GdCu₁₈In₉Ga₈O₃₆ (#156) / r2SCAN / G: 45 GPa / Young's modulus of elasticity: 123 GPa
NaHf4AlSb2N2 (P63/mmc), (0001) surface / r2SCAN+rVV10 / specific surface energy: 0.52 J/m2
CaNiO₃ (#62) / HSE06 / calculated min. direct gap: 0.77 eV
Pb₁₅RhS₃₂ (#1) / HSE06 / E_f: -0.31 eV per atom
Sc₆Rh₈Pb₃ (#164) / r2SCAN / bulk modulus B: 128 GPa
Na₂Al₂Te₃S (#63) / HSE06 / calculated energy gap: 2.46 eV
NpPt3 (P63/mmc), (10-12) surface / PBEsol / specific surface energy: 1.75 J/m2
CaGaAlSi (#63) / r2SCAN / E_f: -0.39 eV per atom
Sc5Hf2Ta3Os10 (I4/mmm), (103) surface / PBEsol / specific surface energy: 3.09 J/m2
W₂Be₃Si(1 1 0) surface (#212) / r2SCAN / E_vac − E_F: 4.83 eV
Lu6Nb2C7 (Fm-3m) / r2SCAN / G: 125 GPa / Young's modulus of elasticity: 299 GPa
Cu18BeO (R3m), (0001) surface, slab: large / RPBE / H adsorption energy (RPBE): -0.07 eV / Cl adsorption energy (RPBE): -0.65 eV / RPBE adsorption energy difference E_ads(H) − E_ads(Cl): 0.59 eV
ScAl₂AsTe₃(112̄0) surface (#156) / r2SCAN+rVV10 / specific surface energy: 0.68 J/m2
LiNbIrAl (#216) / r2SCAN+rVV10 / G: 103 GPa / Young's modulus of elasticity: 260 GPa
Sc₂RuSn (#225) / r2SCAN / E_f: -0.55 eV per atom
Ni5Ir2Al5Si3 (R3m), interstitial He / r2SCAN / E_bind (single He interstitial): -1.42 eV
Sc3C2Br (P-3m1) / r2SCAN / net magnetic moment μ: 0.00 μB per atom
TaO(BO3) (Imma) / HSE06 / calculated energy gap: 4.32 eV
AgCuP₂N₄ (#82) / HSE06+D3 / average volume per atom: 10.1 Å³/atom
MgBe4Se2S3 (Imm2) / DD-r2SCANH with spin-orbit coupling / excess of the smallest direct bandgap over the fundamental bandgap at the DD-r2SCANH level: 0.04 eV
Ac₂MgSiN₄ (#62) / HSE06 / calculated energy gap: 1.75 eV
BaLa₂GeS₂(011̄2) surface (#164) / r2SCAN / E_vac − E_F: 2.95 eV
Na₈Mg₉Al₆SiP₁₆ (#1) / the study of doping limits (r2SCAN, against HSE06's band edges) / p-type doping limit above the VBM: 0.80 eV / n-type pinning energy below the CBM: 0.90 eV / minimum of the electron and hole doping limits: 0.80 eV
GdHg₈P₁₅ (#1) / r2SCAN+rVV10 / calculated energy gap: 0.08 eV